{"formula": "Pt(111) on ZrO2(101) (tetragonal zirconia structure)", "xc": "r2SCAN+rVV10 with HSE06 band edges", "n-type Schottky barrier height [eV]": 2.64}
{"formula": "O-terminated diamond(110)–TiCu interface", "xc": "r2SCAN meta-GGA", "interface energy [J m⁻²]": -4.57}
{"formula": "1L h-BN supported on Ti(11-20)", "xc": "r2SCAN+rVV10 with HSE06 band edges", "n-type Schottky barrier height [eV]": 1.57, "p-type Schottky barrier height [eV]": 4.051}
{"formula": "bilayer MoZnTeO6", "xc": "r2SCAN+rVV10", "remark": "this method failed a lab check: normal stiffness", "normal stiffness Kn [GPa/nm]": 111.9}
{"formula": "HfTe5(010) (Cmcm)/La2O3(01-11) (P-3m1) interface", "xc": "r2SCAN+rVV10", "closest atomic contact across the interface [Å]": 3.30, "interface dipole potential [eV]": 0.24}
{"formula": "PbSn0.5Ti0.5O3/LaGaO3 heterojunction, (001) orientation, at the in-plane lattice constant of LaGaO3", "xc": "a dielectric-dependent hybrid + SOC", "remark": "this method failed a lab check: barrier for electrons", "conduction-band offset (LaGaO3 minus PbSn0.5Ti0.5O3) [eV]": 1.773}
{"formula": "BeTe(001)–NiSi2 interface", "xc": "r2SCAN meta-GGA", "interface energy [J m⁻²]": 0.35}
{"formula": "BAs(001)–WSi2 interface", "xc": "r2SCAN with HSE06 band edges", "remark": "this method failed a lab check: a barrier's change between two contacts on one III–V crystal; this method failed a lab check: a barrier's change between two nitrides or other such compounds on Si or Ge", "n-type Schottky barrier height [eV]": 1.61, "p-type Schottky barrier height [eV]": 0.15}
{"formula": "CuBSe2(101) (I-42d)/CaCN2(01-12) (R-3m) interface", "xc": "r2SCAN+rVV10", "work of separation per unit area [J m⁻²]": 0.60, "closest atomic contact across the interface [Å]": 2.00, "interface dipole potential [eV]": 1.03}
{"formula": "LaPd3(111) (Pm-3m) deposited on CaPtF6(01-12) (R-3)", "xc": "r2SCAN+rVV10 with HSE06 band edges", "remark": "this method failed a lab check: a barrier's change between two metals on one substrate", "n-type Schottky barrier height [eV]": 1.06, "p-type Schottky barrier height [eV]": 3.59}
{"formula": "BiOF(001) (P4/nmm)/Cs2TeCl6(100) (Fm-3m) interface", "xc": "r2SCAN+rVV10", "work of separation per unit area [J m⁻²]": 0.20, "closest atomic contact across the interface [Å]": 3.13, "interface dipole potential [eV]": 0.30}
{"formula": "TiSi3/a-HfO2", "xc": "r2SCAN meta-GGA", "remark": "a learned potential made the glass; this method failed a lab check: effective work function on HfO₂", "Φm,eff [eV]": 3.822}
{"formula": "P213 CoSi(110) on I-42d CuGaS2(110)", "xc": "r2SCAN+rVV10", "remark": "this method failed a lab check: work of separation", "work of separation per unit area [J m⁻²]": 1.10}
{"formula": "F-43m GaSb(110) on I-42d CdSnAs2(110)", "xc": "HSE06 hybrid DFT", "remark": "not checked against measurements", "valence-band offset (GaSb minus CdSnAs2) [eV]": 0.53, "conduction-band offset (GaSb minus CdSnAs2) [eV]": 0.99}
{"formula": "La2SiO5(100) (P2_1/c)/Ba2OTe(001) (P4/nmm) interface", "xc": "r2SCAN+rVV10 with HSE06 band edges", "valence-band offset (La2SiO5 minus Ba2OTe) [eV]": -2.55, "conduction-band offset (La2SiO5 minus Ba2OTe) [eV]": 1.28}
{"formula": "InAlP2(001)–Y3Ge5 interface", "xc": "r2SCAN with HSE06 band edges", "remark": "this method failed a lab check: a barrier's change between two contacts on one III–V crystal; this method failed a lab check: a barrier's change between two nitrides or other such compounds on Si or Ge", "n-type Schottky barrier height [eV]": 1.16, "p-type Schottky barrier height [eV]": 1.07}
{"formula": "Fm-3m YH2(111) on Fm-3m Rb2O(111)", "xc": "r2SCAN+rVV10", "remark": "this method failed a lab check: work of separation", "work of separation per unit area [J m⁻²]": 0.25}
{"formula": "S in place of N at the interface of AlN on GaN(0001)", "case": "2.85×10¹⁴ per cm²", "xc": "HSE06 hybrid DFT", "E_seg (relative to bulk GaN) [eV]": 0.00, "E_seg (relative to bulk AlN) [eV]": -0.56, "partitioning energy (bulk AlN minus bulk GaN) [eV]": 0.56}
{"formula": "AlAs/Ge heterojunction, (110) orientation, at the in-plane lattice constant of GaAs", "measured": "the interface of Ge with AlAs: conduction band offset 0.67 eV (AlAs's edge is the higher, average over several interfaces, amorphous or crystalline Ge, photoemission)", "xc": "HSE06 + SOC", "remark": "this method failed a lab check: barrier for electrons", "conduction-band offset (Ge minus AlAs) [eV]": 0.000}
{"formula": "Pm-3m TiIr3(100) on I41/a SrZnF4(001)", "xc": "r2SCAN+rVV10 with HSE06 band edges", "remark": "this method failed a lab check: a barrier's change between two metals on one substrate", "n-type Schottky barrier height [eV]": 3.00, "p-type Schottky barrier height [eV]": 4.66}
{"formula": "GaN–a-Al0.8Mg0.2O1.4 interface", "xc": "r2SCAN with hybrid band edges", "remark": "a learned potential made the glass; this method failed a lab check: barrier for electrons", "ΔEc (barrier for electrons) [eV]": 2.438}
{"formula": "GeS(001) (Pnma)/Rb2Te(110) (Fm-3m) interface", "xc": "r2SCAN+rVV10", "work of separation per unit area [J m⁻²]": 0.40, "closest atomic contact across the interface [Å]": 2.71, "interface dipole potential [eV]": 0.93}
{"formula": "LiI(100) (Fm-3m)/Na3As(0001) (P6_3/mmc) interface", "xc": "r2SCAN+rVV10 with HSE06 band edges", "valence-band offset (LiI minus Na3As) [eV]": -2.33, "conduction-band offset (LiI minus Na3As) [eV]": 1.92}
{"formula": "Al0.0625Ga0.9375P0.875Sb0.125/GaAs heterojunction, (110) orientation, at the in-plane lattice constant of GaAs", "xc": "HSE06 + SOC", "conduction-band offset (GaAs minus Al0.0625Ga0.9375P0.875Sb0.125) [eV]": -0.199, "valence-band offset (Al0.0625Ga0.9375P0.875Sb0.125 minus GaAs) [eV]": -0.121, "calculated bandgap of Al0.0625Ga0.9375P0.875Sb0.125 [eV]": 1.624, "calculated bandgap of GaAs [eV]": 1.304}
{"formula": "β-AlGaO3/β-Al1.25In0.25Ga0.5O3 heterojunction, (010) orientation, at the in-plane lattice constant of β-AlGaO3", "xc": "a dielectric-dependent hybrid + SOC", "remark": "this method failed a lab check: barrier for holes", "valence-band offset (β-AlGaO3 minus β-Al1.25In0.25Ga0.5O3) [eV]": 0.114}
{"formula": "ZnO(0001)–TiCo2Ga interface", "xc": "r2SCAN with HSE06 band edges", "remark": "this method failed its lab check", "n-type Schottky barrier height [eV]": -0.20, "p-type Schottky barrier height [eV]": 2.70}
{"formula": "TiSb2(110) (I4/mcm)/Ga2O3(01-12) (R-3c) interface", "xc": "r2SCAN+rVV10", "remark": "this method failed a lab check: work of separation", "work of separation per unit area [J m⁻²]": 1.59}
{"formula": "β-AlIn0.25Ga0.75O3/β-Al0.25In0.25Ga1.5O3 heterojunction, (010) orientation, at the in-plane lattice constant of β-Al0.25In0.25Ga1.5O3", "xc": "a dielectric-dependent hybrid + SOC", "remark": "this method failed a lab check: barrier for holes", "valence-band offset (β-AlIn0.25Ga0.75O3 minus β-Al0.25In0.25Ga1.5O3) [eV]": -0.083}
{"formula": "AlGaAs (Al content 37.5%)/SiGe (Ge content 96.875%) heterojunction, (110) orientation, at the in-plane lattice constant of Ge", "xc": "HSE06 + SOC", "remark": "this method failed a lab check: barrier for electrons", "conduction-band offset (Si0.03125Ge0.96875 minus Al0.375Ga0.625As) [eV]": -0.262}
{"formula": "Ti(0001) (P6_3/mmc)/InPO4(011) (Cmcm) interface", "xc": "r2SCAN+rVV10", "remark": "this method failed a lab check: work of separation", "work of separation per unit area [J m⁻²]": 3.45}
{"formula": "S_Ge substitutional impurity at the NiGe(212)∥Ge(001) interface", "case": "1.55×10¹⁴ per cm²", "xc": "r2SCAN meta-GGA", "remark": "a nearly equal site gives another shift; the Fermi level reaches a band edge; an idealized interface; this method failed its lab check", "change in electron barrier height upon doping [eV]": -0.19}
{"formula": "Pt(111)/rutile-type SnO2(110)", "xc": "r2SCAN+rVV10 with HSE06 band edges", "n-type Schottky barrier height [eV]": 0.52}